crystal & functional & result \\
\hline
Pd₄Se (100) deposited on GaF₃ (101̄1) & r2SCAN+rVV10 & closest atomic contact across the interface 2.13 Å; interface dipole -3.32 eV \\
Cs (111) deposited on SrZnO₂ (001) & r2SCAN+rVV10 & closest atomic contact across the interface 2.74 Å; interface dipole -0.82 eV \\
Fm-3m Rh2P(111) on P-3m1 La2O3(0001) & r2SCAN+rVV10 & closest atomic contact across the interface 2.15 Å; interface dipole 1.35 eV \\
Dy (101̄1) deposited on BAs (110) & r2SCAN+rVV10 & closest atomic contact across the interface 2.47 Å; interface dipole -1.72 eV \\
Nb₂C (100) deposited on BiTaO₄ (100) & r2SCAN+rVV10 & closest atomic contact across the interface 1.90 Å \\
Ag₂F (011̄1) deposited on BP (110) & r2SCAN+rVV10 & closest atomic contact across the interface 1.43 Å; interface dipole -0.60 eV \\
Ti₅Te₄ (100) deposited on Sc₄C₃ (110) & r2SCAN+rVV10 & closest atomic contact across the interface 1.90 Å \\
TiGe₂ (010) deposited on InAs (111)A & r2SCAN+rVV10 & closest atomic contact across the interface 2.66 Å; interface dipole -0.06 eV \\
I4/mmm Pt2Si(101) on Pnma YF3(101) & r2SCAN+rVV10 & closest atomic contact across the interface 2.54 Å; interface dipole 0.29 eV \\
ZrC (100) deposited on rhombohedral BaTiO₃ (112̄0) & r2SCAN+rVV10 & closest atomic contact across the interface 2.14 Å; interface dipole 0.56 eV \\
SrCaGe (001) deposited on GaP (100) & r2SCAN+rVV10 & closest atomic contact across the interface 2.30 Å; interface dipole -3.19 eV \\
SiC (110) (F4̄3m) deposited on Y₃Al₅O₁₂ (110) & r2SCAN+rVV10 & closest atomic contact across the interface 1.61 Å \\
Si (111) deposited on CaI₂ (0001) & r2SCAN+rVV10 & closest atomic contact across the interface 3.75 Å \\
LaS (100) deposited on GaP (110) & r2SCAN+rVV10 & closest atomic contact across the interface 2.81 Å; interface dipole -3.22 eV \\
P213 CoSi(110) on I4/mmm Ba2ZnN2(110) & r2SCAN+rVV10 & closest atomic contact across the interface 1.69 Å; interface dipole 3.09 eV \\
Fm-3m TaC(100) on P-3m1 BaMg2P2(0001) & r2SCAN+rVV10 & closest atomic contact across the interface 2.34 Å; interface dipole 0.41 eV \\